Crystal  Case  Functional  Remark  Result
amorphous In-Ga-Zn-O (In:Ga:Zn = 2:1:3)  O atom (bonded to 1 Ga and 3 Zn; 3.25 Å from the defect) at interstitial H (charge +1; as a hydroxyl; nearest metals Zn at 2.3 Å, In at 2.3 Å, Zn at 2.4 Å, Ga at 2.7 Å and Zn at 3.0 Å)  r²SCAN  such values missed their lab check; a learned potential made the glass  electric quadrupole coupling constant C_Q of the O-17 nucleus -1.99 MHz; EFG asymmetry parameter η 0.36
amorphous SiO2 with 4.1 OH per nm²  reaction O-H* + HfCl4 → O-HfCl3* + HCl at a full inhibitor layer of pivalic acid (bound by tBuCOOH + OH* → C5H9O2* + H2O; 2.8 per nm²), less one molecule per cell,, 1.45 nm² cell  ωB97M-V//r²SCAN+rVV10  not checked against measurements; one patch of a glass that a learned potential made; the slab has a lower form  E_TS relative to the separated reactants -0.69 eV; surface reaction barrier starting from the adsorbed state 0.59 eV; increase in TS energy caused by the inhibitor, relative to the uninhibited surface, each at its best site 0.03 eV; E(adsorbed products) − E(separated reactants) -1.15 eV; E(separated products) − E(separated reactants) -0.71 eV